Computed values

| Crystal | Space group | Case | Theory | d$_{min}$(Ga–As) at peak stress (neighbor pairs of the unstrained lattice) [angstrom] | Length of the longest original Ga–As bond at the stress maximum [angstrom] |
|---|---|---|---|---|---|
| GaAs (gallium arsenide) | F$\bar{4}$3m, #216 | under a constant hydrostatic pressure of 4 GPa, in tension along [111], other stresses relaxed, stress and strain counted from the hydrostatic state | r2SCAN | 2.44 | 2.80 |